Computed values

Compound & Space group & System & Theory & Remark & Calculated E$_g$^dir [eV] & experiment \\
\hline
Zn$_3$SeTe$_2$ & P6$_3$mc & - & DFT (PBEsol) & - & 0.552 & - \\
CsNaPH & P3m1 & - & hybrid DFT (HSE06) & - & 2.009 & - \\
(100)-oriented ordered In$_{0.5}$Ga$_{0.5}$S$_{0.5}$Se$_{0.5}$ surface & Pmn2$_1$ & t$_{film}$ = 3.9 Å & HSE06+D3(BJ) & - & 1.955 & - \\
(100)-oriented ScSeS surface & P2$_1$ & t$_{film}$ = 7.4 Å & hybrid DFT (HSE06) & doubtful: the cells may differ in a second way, such as a distortion that only some of them made, so their differences needn't come from the stated change & 2.398 & - \\
cadmium sulfide (CdS) & R3m & (11$\bar{2}$0) face, t$_{film}$ = 8.2 Å & HSE12s & - & 2.856 & bulk CdS (wurtzite, P63mc): band gap 2.5 eV \\
ordered SnS$_{1.5}$Te$_{0.5}$ & Pmc2$_1$ & 2D sheet, 1 layer thick & HSE06+D3(BJ) & - & 0.636 & - \\
cesium sodium mercury fluoride (CsNaHgF$_6$) & P312 & (11$\bar{2}$0) face, t$_{film}$ = 11.8 Å & hybrid DFT (HSE06) & - & 0.303 & - \\
(11$\bar{2}$0)-oriented Al$_4$N$_2$PAs surface & P3m1 & t$_{film}$ = 8.8 Å & hybrid DFT (HSE06) & - & 1.841 & - \\
calcium zirconium oxide (Ca$_2$ZrO$_4$) & Pbam & (010) face, t$_{film}$ = 14.7 Å & r2SCAN+D3(BJ)-ATM & - & 3.958 & - \\
CaPtH4 & Immm & (001) surface, 10.2 Å film & hybrid DFT (HSE06) & - & 2.506 & - \\
Mg2ZnO3 & Ama2 & (010) surface, 11.9 Å film & MS1 & - & 2.476 & - \\
strontium vanadium oxide (Sr$_2$V$_2$O$_7$) & - & slab cut parallel to the (110) plane, thickness ≈ 12 Å, indices referred to the ordered cell, S substituted for the outermost O & HISS & - & 4.045 & - \\